DFT results

Task: estimate the r²SCAN+rVV10 result for a Br atom (bonded to Br, and to N of the surface; accepting an H bond from N) of intact adsorbed Br2 on β-Si₃N₄(0001) termination carrying 6.0 NH₂ + 6.0 NH per nm² (surface concentration Γ = 0.67 nm⁻²).
Answer: Br–Br bond length 2.48 Å, r(Br_ads–N_surf) 2.31 Å, d(H···A) of the H-bond accepted from N 2.52 Å and perpendicular height above the outermost heavy atom of the adsorbate-free substrate 1.3 Å